* KTlAs2 in Pm: r2SCAN+rVV10 density of states at the Fermi energy including spin-orbit interaction 0.10 per eV per atom
* CoInSn in Fddd: r2SCAN density of states at the Fermi energy including spin-orbit interaction 0.51 per eV per atom
* Zr7Bi4 in C2/m: r2SCAN density of states at the Fermi energy including spin-orbit interaction 0.57 per eV per atom
* YScAuIn in F-43m: r2SCAN density of states at the Fermi energy including spin-orbit interaction 0.56 per eV per atom
* Ce3Pa2PuN6 in C2/m: r2SCAN density of states at the Fermi energy including spin-orbit interaction 0.64 per eV per atom
* Ca3Sn5 in Cmcm: r2SCAN density of states at the Fermi energy including spin-orbit interaction 0.37 per eV per atom
* TiTe2 in R-3m: r2SCAN+rVV10 density of states at the Fermi energy including spin-orbit interaction 0.43 per eV per atom
* La2MnAuC in P4/mmm: r2SCAN density of states at the Fermi energy including spin-orbit interaction 0.58 per eV per atom
* Mg2Pd3Au in Cmmm: r2SCAN density of states at the Fermi energy including spin-orbit interaction 0.25 per eV per atom
* CuInTiTe3 in Cmcm: r2SCAN+rVV10 density of states at the Fermi energy including spin-orbit interaction 0.17 per eV per atom
* Ti6WFe5 in Immm: r2SCAN density of states at the Fermi energy including spin-orbit interaction 0.71 per eV per atom, atomization energy per atom with SOC 4.99 eV per atom
* Ba3Al2Sn4 in C2/m: r2SCAN density of states at the Fermi energy including spin-orbit interaction 0.07 per eV per atom
* HfZrRhZn in P4mm: r2SCAN density of states at the Fermi energy including spin-orbit interaction 0.56 per eV per atom, atomization energy per atom with SOC 5.14 eV per atom
* V12AuGa3 in Pmmm: r2SCAN density of states at the Fermi energy including spin-orbit interaction 0.95 per eV per atom
* Mg2TaPt9 in P4/mmm: r2SCAN density of states at the Fermi energy including spin-orbit interaction 0.71 per eV per atom, atomization energy per atom with SOC 5.46 eV per atom
* Pt2AuIn2 in Immm: r2SCAN density of states at the Fermi energy including spin-orbit interaction 0.35 per eV per atom